First-principles data

Formula & Case & Theory & Remark & Result \\
\hline
RuAl(110) bearing 4.0 F per nm² on the terrace & etch step *RuF2 + *F → RuF3(g) (the Ru is an adatom, and takes F from the terrace), cell area 1.00 nm² & r²SCAN+rVV10 & not checked against measurements; a higher saddle may lie on the way; r2SCAN+rVV10's magnetism here may be an artefact & activation barrier 1.11 eV \\
Ge(111), with one H on each top Ge atom & etch step (*Ge)SiCl3 + HF(g) + H2O(g) → *GeH + H2O(g) + SiCl3F(g) (HF breaking the last Si-Ge back bond, with H2O as the proton's relay), 1.25 nm² cell & HSE06-D3(BJ)//r²SCAN+rVV10 with a ωB97M-V cluster correction & r2SCAN+rVV10 missed its lab check on barriers & activation barrier (from the adsorbed state) 1.80 eV; transition-state energy (relative to the separated reactants) 1.09 eV; reverse barrier (from the adsorbed products) 2.27 eV \\